{"formula": "α-cristobalite SiO2(101) with 4.9 single silanols per nm²", "case": "band of the O-H stretch of weakly hydrogen-bonded OH bonded to Si (the higher in wavenumber of 2 such; 2 modes per cell) at the reacting site before the step Zr-O-H* + HfCl4 → Zr-O-HfCl3* + HCl (earlier: ZrCl4 binds at O-H and loses Cl as HCl, then H2O replaces the grafted group's Cl with OH, releasing HCl (three times)), 1.6 nm² cell", "xc": "rev-vdW-DF2", "average interatomic distance in the bonds that stretch [Å]": 0.976}